compound & symmetry & experimental value & method & result \\
\hline
Zn4CdS5 & P3m1, no. 156 & - & r2SCAN+rVV10 & theoretical density 4.35 g/cm^3; signed distance to the hull of all other phases (positive above) 23 meV per atom; cohesive energy Ec 3.26 eV/atom \\
WTi7Lu15LiO40 & P1, no. 1 & - & r2SCANh & theoretical density 7.06 g/cm^3 \\
GeV2O6H2 & Pnma, no. 62 & - & r²SCAN & theoretical density 4.53 g/cm^3; signed distance to the hull of all other phases (positive above) 12 meV per atom; cohesive energy Ec 5.17 eV/atom \\
PbSnGe2Se4 & Pm & - & r²SCAN & theoretical density 6.04 g/cm^3; signed distance to the hull of all other phases (positive above) 53 meV per atom; cohesive energy Ec 3.35 eV/atom \\
Pt2Ni3Co & P2/c, no. 13 & - & r²SCAN & theoretical density 13.90 g/cm^3; signed distance to the hull of all other phases (positive above) 42 meV per atom; cohesive energy Ec 5.08 eV/atom; N(EF) 0.86 per eV per atom \\
SnGe7Si2 & P2_1, no. 4 & - & r²SCAN & theoretical density 4.89 g/cm^3; signed distance to the hull of all other phases (positive above) 37 meV per atom; cohesive energy Ec 3.93 eV/atom \\
nickel titanium trioxide (NiTiO3) & Imm2, no. 44 & NiTiO3 (R-3): density = 5.097 g/cm³ & r²SCAN & theoretical density 4.93 g/cm^3; signed distance to the hull of all other phases (positive above) 81 meV per atom; cohesive energy Ec 5.97 eV/atom \\
Mo8In15SbO48 & Cmm2, no. 35 & - & r2SCANh & theoretical density 6.42 g/cm^3; signed distance to the hull of all other phases (positive above) 44 meV per atom \\
ZrPtGa & P-62m & - & r²SCAN & theoretical density 11.20 g/cm^3; signed distance to the hull of all other phases (positive above) 9 meV per atom; cohesive energy Ec 5.81 eV/atom; N(EF) 0.21 per eV per atom \\
ZnBeSi2As4 & Pc, no. 7 & - & r²SCAN & theoretical density 4.43 g/cm^3; signed distance to the hull of all other phases (positive above) 17 meV per atom; cohesive energy Ec 3.53 eV/atom \\
Ba3Si4Se & Pnma, no. 62 & - & r²SCAN & theoretical density 3.94 g/cm^3; signed distance to the hull of all other phases (positive above) 7 meV per atom; cohesive energy Ec 4.35 eV/atom \\
Pa3Si & Pm-3m, no. 221 & - & GGA-PBEsol & theoretical density 14.18 g/cm^3; signed distance to the hull of all other phases (positive above) -2 meV per atom; N(EF) 2.22 per eV per atom \\
AlLaS3 & Pna2_1, no. 33 & - & r2SCAN+rVV10 & theoretical density 3.78 g/cm^3; signed distance to the hull of all other phases (positive above) 6 meV per atom; cohesive energy Ec 5.37 eV/atom \\
Al2Ba3As4 & C2/c, no. 15 & Al2Ba3As4 (orthorhombic): density = 4.909 g/cm³ (200 K, from X-ray cell) & r2SCAN+rVV10 & theoretical density 4.75 g/cm^3; signed distance to the hull of all other phases (positive above) 10 meV per atom; cohesive energy Ec 4.11 eV/atom \\
BeZn7TeSe7 & R3m, no. 160 & - & r²SCAN & theoretical density 5.24 g/cm^3; signed distance to the hull of all other phases (positive above) 36 meV per atom; cohesive energy Ec 2.92 eV/atom \\
BaLa11 & P-3m1 & - & r2SCAN+rVV10 & theoretical density 6.01 g/cm^3; cohesive energy Ec 4.04 eV/atom; N(EF) 1.10 per eV per atom \\
Zn2MgCl6 & I2_12_12_1, no. 24 & - & r2SCAN+rVV10 & theoretical density 2.73 g/cm^3; signed distance to the hull of all other phases (positive above) 45 meV per atom; cohesive energy Ec 3.10 eV/atom \\
zinc-blende GaAs & F-43m & density = 5.32 g/cm³ (semi-insulating) & SCAN & theoretical density 5.30 g/cm^3 \\
CuFe3BaAs3 & Pccm, no. 49 & - & r²SCAN & theoretical density 6.56 g/cm^3; signed distance to the hull of all other phases (positive above) 64 meV per atom; cohesive energy Ec 3.96 eV/atom; N(EF) 0.30 per eV per atom \\
Ac7BaSb5Te2Se & Pmmm, no. 47 & - & r2SCAN+rVV10 & theoretical density 7.29 g/cm^3; signed distance to the hull of all other phases (positive above) 18 meV per atom; cohesive energy Ec 4.88 eV/atom; N(EF) 0.27 per eV per atom \\
InCuSeS & I2_12_12_1, no. 24 & - & r²SCAN & theoretical density 5.26 g/cm^3; signed distance to the hull of all other phases (positive above) 5 meV per atom; cohesive energy Ec 3.54 eV/atom \\
Zr3Hf2N4 & P-3m1, no. 164 & - & r²SCAN & theoretical density 9.57 g/cm^3; signed distance to the hull of all other phases (positive above) 39 meV per atom; cohesive energy Ec 7.17 eV/atom; N(EF) 0.45 per eV per atom \\
InAs & P42/mnm & InAs (F-43m): density = 5.672 g/cm³ (single crystal, 293 K), cohesive energy = 130 kcal/mol & r2SCAN+rVV10 & theoretical density 5.31 g/cm^3; signed distance to the hull of all other phases (positive above) 78 meV per atom; cohesive energy Ec 3.14 eV/atom \\
TiTaRu2 & Fm-3m & - & r²SCAN & theoretical density 11.87 g/cm^3; signed distance to the hull of all other phases (positive above) 29 meV per atom; cohesive energy Ec 6.92 eV/atom; N(EF) 0.78 per eV per atom \\
sulvanite-type copper tantalum selenide & - & - & r2SCAN+rVV10 & theoretical density 6.46 g/cm^3; signed distance to the hull of all other phases (positive above) -70 meV per atom; cohesive energy Ec 4.49 eV/atom \\
TiIn3Mn3SbO12 & R3, no. 146 & - & r2SCAN+U & theoretical density 5.88 g/cm^3 \\
mercury titanate (HgTiO3) & R-3, no. 148 & - & r2SCAN+U & theoretical density 7.94 g/cm^3; signed distance to the hull of all other phases (positive above) 58 meV per atom \\
CuW5C4 & P-6m2, no. 187 & - & r²SCAN & theoretical density 15.08 g/cm^3; signed distance to the hull of all other phases (positive above) 166 meV per atom; cohesive energy Ec 7.40 eV/atom; N(EF) 0.42 per eV per atom \\
Ga3Co4Ni4LiO16 & C2, no. 5 & - & r²SCAN & theoretical density 5.90 g/cm^3; cohesive energy Ec 4.86 eV/atom \\
In2GaAl9Sb12 & Pm & - & r2SCAN+rVV10 & theoretical density 4.63 g/cm^3; signed distance to the hull of all other phases (positive above) 6 meV per atom; cohesive energy Ec 3.37 eV/atom \\
Bi2SeS2 & R-3m, no. 166 & - & r2SCAN+rVV10 & theoretical density 6.85 g/cm^3; signed distance to the hull of all other phases (positive above) 42 meV per atom; cohesive energy Ec 3.18 eV/atom \\
AuNa2 & I4/mcm, no. 140 & - & r2SCAN+rVV10 & theoretical density 5.50 g/cm^3; signed distance to the hull of all other phases (positive above) -8 meV per atom; cohesive energy Ec 2.26 eV/atom; N(EF) 0.29 per eV per atom \\